Formula	Space group	System	Method	Result
BiBa3O	R-3m	-	GGA-PBEsol	DOS near EF (about ±0.4 eV) 0.521 states/eV per atom
Zn3Au4Ti	P4/mmm	substitutional cadmium impurity at the gold site, 1 of 16 replaced	GGA-PBEsol	ΔE_sub 0.47 eV